crystal & theory & interface binding energy [meV/Å²] & van der Waals gap [Å] & interfacial dipole shift [eV] \\
\hline
2D heterostructure PtTeSe/WSeS & r2SCAN+rVV10 & 16.1 & 3.31 & 0.0537 \\